Simulation summary

NaRu(CO₃)₂ (No. 148) was studied in DFT-r2SCAN, where its calculated E_gap equals 0.78 eV.
Within DFT-r2SCAN, ordered AuSn₀.₅Ge₀.₅ (No. 166) is found to have a total DOS at the Fermi energy calculated with SOC of 0.44 per eV per atom.
Within DFT-r2SCAN, Ba₂WN₃ (No. 2) is found to have a minimum tungsten–nitrogen bond distance d_min of 1.83 angstrom and a minimum barium–nitrogen bond distance d_min of 2.76 angstrom.
Within DFT-HSE06, C₁₀H₉ClN₄OS (No. 2) is found to have a calculated E_gap of 3.74 eV.
Within DFT-r2SCAN, MnAu6Ga (C2/m) is found to have a formation energy from the elements of -0.15 eV per atom.
Tl₃Sr₂UTe₆ (No. 12) was studied in DFT-HSE06, where its calculated E_gap equals 0.72 eV.
YIr₃P₂ (No. 12) was studied in DFT-r2SCAN, where its unscreened Drude plasma frequency ħω_p equals 2.25 eV, its minimum unscreened plasma energy over polarizations equals 1.35 eV, its energy of the lowest-lying plasmon equals 21.07 eV, its solar absorptivity of the opaque material equals 52 %, its daylight transmission at 10 nm thickness equals 22 % and its hyperbolic spectral bandwidth Δ(ħω) equals 0.00 eV.
Within DFT-HSE06, Na₂Fe(CO₃)(SO₄) (No. 11) is found to have a calculated E_gap of 4.22 eV.